Simulation summary

With ωB97M-V/SMD//B3LYP-D4, we obtain for the breaking of the Si-O bond in a cluster model of SiO₂, SiF₃-OSiH₃, on reaction with OH⁻ in the aqueous phase (1 M etchant, 2 more waters treated explicitly, associative channel) (remark: this method missed its lab check; the change with temperature is unreliable) a maximum Gibbs energy rise from the reactants or any minimum to a later transition state at 80 °C of 74.5 kJ mol⁻¹ and a log10 of the per-bond transition state theory rate in s⁻¹ at 80 °C in 1 M etchant of 1.8.
Calculations on the aqueous cleavage of the Si-O bond of Si(OH)3-OSi(NH2)3 (a cluster model of silicon oxynitride) by HF with H3O⁺ (3 further explicit waters, etchant at 1 mol/L, its parts already together, associative path) with ωB97M-V/SMD//B3LYP-D4 (remark: this method missed its lab check; the change with temperature is unreliable) yield a maximum Gibbs energy rise from the reactants or any minimum to a later transition state at 80 °C of 29.7 kJ mol⁻¹ and a log10 k (Eyring, per bond, k in s⁻¹, 80 °C, 1 M preassociated etchant) of 8.5.
With ωB97M-V/SMD//B3LYP-D4, we obtain for the WO₂(OH)-NHWO₂OH + H₃PO₄ reaction in water (W–N cleavage, cluster model of an oxidized W nitride surface) (3 additional explicit water molecules, 1 M etchant, pathway in which the metal first binds the incoming group) (remark: this method missed its lab check; the change with temperature is unreliable; the vibrations don't confirm a saddle; the metal has fewer neighbors than in many solids, so may react far more easily than its film; the metal may hold too few waters; ωB97M-V's barriers on metals are below measured ones; forms with a further bridge, which can be much lower, were left out) a maximum Gibbs energy rise from the reactants or any minimum to a later transition state at 80 °C of 31.4 kJ mol⁻¹, a log10 of the per-bond transition state theory rate in s⁻¹ at 80 °C in 1 M etchant of 8.2, a maximum Gibbs energy rise from the reactants or any minimum to a later transition state at 160 °C of 30.3 kJ mol⁻¹ and a log10 of the per-bond transition state theory rate in s⁻¹ at 160 °C in 1 M etchant of 9.3.
With ωB97M-V/SMD//B3LYP-D4, we obtain for the aqueous cleavage of the Hf-O bond of Hf(OH)₃-OTi(OH)₃ (a cluster model of doped or mixed HfO₂) by H₃PO₄ (3 additional explicit water molecules, 1 M etchant, pathway in which the metal first binds the incoming group) (remark: this method missed its lab check; the change with temperature is unreliable; the metal has fewer neighbors than in many solids, so may react far more easily than its film; the metal may hold too few waters; ωB97M-V's barriers on metals are below measured ones; forms with a further bridge, which can be much lower, were left out) a maximum Gibbs energy rise from the reactants or any minimum to a later transition state at 80 °C of 70.4 kJ mol⁻¹, a log10 of the per-bond transition state theory rate in s⁻¹ at 80 °C in 1 M etchant of 2.5, a maximum Gibbs energy rise from the reactants or any minimum to a later transition state at 160 °C of 73.8 kJ mol⁻¹ and a log10 of the per-bond transition state theory rate in s⁻¹ at 160 °C in 1 M etchant of 4.1.
Calculations on aqueous Si–O hydrolysis (cluster: SiF₃-OSi(OH)₃, model for: SiO₂, reagent: H2O, assisting species: HF) (1 M etchant, 3 more waters treated explicitly, associative channel) with ωB97M-V/SMD//B3LYP-D4 (remark: this method missed its lab check; the change with temperature is unreliable; another of the molecules may react from a side branch more easily) yield a maximum Gibbs energy rise from the reactants or any minimum to a later transition state at 80 °C of 49.2 kJ mol⁻¹ and a log10 of the per-bond transition state theory rate in s⁻¹ at 80 °C in 1 M etchant of 5.6.
With ωB97M-V/SMD//B3LYP-D4, we obtain for the aqueous cleavage of the Si-Cl bond of Si(SiH3)3-Cl (a cluster model of silicon after a halogen's etch) by OH⁻ (1 further explicit water, etchant at 1 mol/L, direct path with no adduct) (remark: this method missed its lab check; the change with temperature is unreliable; rough, as its top isn't a saddle; with so few waters the barrier may be far off) a maximum Gibbs energy rise from the reactants or any minimum to a later transition state at 80 °C of 36.5 kJ mol⁻¹ and a log10 of the per-bond transition state theory rate in s⁻¹ at 80 °C in 1 M etchant of 7.5.
With ωB97M-V/SMD//B3LYP-D4, we obtain for the reaction in which OH⁻, accompanied by N(CH₃)₄⁺, splits the Si–N bond of the silicon nitride model fragment Si(NH₂)₂(OH)-NH₂ in an aqueous medium (1 M pre-complexed etchant, +3 explicit H2O, associative route) (remark: this method missed its lab check; the change with temperature is unreliable; ωB97M-V's Si-N barriers are far below those from measured etch rates) a maximum Gibbs energy rise from the reactants or any minimum to a later transition state at 80 °C of 71.8 kJ mol⁻¹ and a log10 k (Eyring, per bond, k in s⁻¹, 80 °C, 1 M preassociated etchant) of 2.3.